{"formula": "W", "sg": "Pm-3n", "case": "Br hopping between interstitial positions, p(Br₂) = 1 bar, dilute-solution approximation, compound formation neglected", "xc": "RPBE + harmonic transition-state theory on rescaled r²SCAN geometries and vibrations", "remark": "not checked against measurements; the small cell strains the saddle, raising its energy", "common logarithm of the permeability coefficient in atoms per metre per second at 100 °C": -115.6, "common logarithm of the permeability coefficient in atoms per metre per second at 400 °C": -56.4, "common logarithm of the permeability coefficient in atoms per metre per second at 800 °C": -28.9}
{"formula": "NV₂", "sg": "P-31m", "case": "C hopping between interstitial positions, kick-out path with C replacing lattice N, fastest axis [001], CH₄ and H₂ partial pressures of 1 bar each, dilute limit, compound formation neglected", "xc": "r²SCAN+rVV10 + harmonic transition-state theory on rescaled r²SCAN geometries and vibrations", "remark": "not checked against measurements; the lowest interstitial has a host atom off its site, which may take a high barrier to reach; in the undisturbed crystal it would dissolve less, bind to vacancies more strongly and perhaps move faster; one saddle of the network is mostly a move of host atoms, with an assumed prefactor", "common logarithm of the permeability coefficient in atoms per metre per second at 100 °C": -17.5}
{"formula": "N₆Ta₅", "sg": "P6₃/mcm", "case": "O hopping between interstitial positions, along the fastest direction [001], p(O₂) = 1 bar, assuming a dilute solution and no compound formation", "xc": "r²SCAN + harmonic transition-state theory", "remark": "not checked against measurements; the real crystal is probably full of vacancies, unlike this ideal one; a lower path may have been missed", "common logarithm of the permeability coefficient in atoms per metre per second at 100 °C": -18.5, "common logarithm of the permeability coefficient in atoms per metre per second at 400 °C": -2.3, "common logarithm of the permeability coefficient in atoms per metre per second at 800 °C": 5.2}
{"formula": "AlOs", "sg": "Pm-3m", "case": "I hopping between interstitial positions, ground state I on an Al site with the Al atom pushed out, 1 bar I2, dilute limit, no compound formation", "xc": "PBEsol + harmonic transition-state theory on rescaled r²SCAN geometries and vibrations", "remark": "not checked against measurements; the lowest interstitial has a host atom off its site, which may take a high barrier to reach; the small cell strains the interstitial, raising its energy; the small cell strains the saddle, raising its energy; one saddle of the network is mostly a move of host atoms, with an assumed prefactor; reaching this path from the most stable site may cost more", "common logarithm of the permeability coefficient in atoms per metre per second at 100 °C": -130.5, "common logarithm of the permeability coefficient in atoms per metre per second at 400 °C": -64.8, "common logarithm of the permeability coefficient in atoms per metre per second at 800 °C": -34.3}
{"formula": "CoSi", "sg": "P2₁3", "case": "I hopping between interstitial positions, ground state I on a Si site with the Si atom pushed out, 1 bar each of HI and H₂, dilute limit, no compound formation", "xc": "RPBE + harmonic transition-state theory on rescaled r²SCAN geometries and vibrations", "remark": "not checked against measurements; the small cell strains the interstitial, raising its energy; the small cell strains the saddle, raising its energy; one saddle of the network is mostly a move of host atoms, with an assumed prefactor", "common logarithm of the permeability coefficient in atoms per metre per second at 100 °C": -168.9, "common logarithm of the permeability coefficient in atoms per metre per second at 400 °C": -86.7, "common logarithm of the permeability coefficient in atoms per metre per second at 800 °C": -48.5}
{"formula": "Pd", "sg": "Fm-3m", "case": "F hopping between interstitial positions, HF and H₂ partial pressures of 1 bar each, dilute-solution approximation, compound formation neglected", "xc": "PBEsol + harmonic transition-state theory on rescaled r²SCAN geometries and vibrations", "remark": "not checked against measurements; run without spin, though r2SCAN would give the crystal moments", "common logarithm of the permeability coefficient in atoms per metre per second at 100 °C": -46.1, "common logarithm of the permeability coefficient in atoms per metre per second at 400 °C": -17.3, "common logarithm of the permeability coefficient in atoms per metre per second at 800 °C": -3.9}
{"formula": "TiAl", "sg": "P4/mmm", "case": "Cl migration by the interstitial mechanism, in the fastest direction, along [001], under 1 bar of Cl2, as if the solution stayed dilute and no compound formed", "xc": "RPBE + harmonic transition-state theory on rescaled r²SCAN geometries and vibrations", "remark": "not checked against measurements; run without spin, though r2SCAN would give the crystal moments", "common logarithm of the permeability coefficient in atoms per metre per second at 100 °C": -34.4, "common logarithm of the permeability coefficient in atoms per metre per second at 400 °C": -11.0, "common logarithm of the permeability coefficient in atoms per metre per second at 800 °C": 0.0}
{"formula": "Hf", "sg": "P6₃/mmc", "case": "F hopping between interstitial positions, approximately isotropic, value for the fastest direction, F₂ gas at 1 bar, hypothetical dilute solid solution with no compound phases", "xc": "r²SCAN+rVV10 + harmonic transition-state theory on rescaled r²SCAN geometries and vibrations", "remark": "not checked against measurements; beyond the dilute limit, so only a formal value", "common logarithm of the permeability coefficient in atoms per metre per second at 100 °C": 51.5, "common logarithm of the permeability coefficient in atoms per metre per second at 400 °C": 36.6, "common logarithm of the permeability coefficient in atoms per metre per second at 800 °C": 29.8}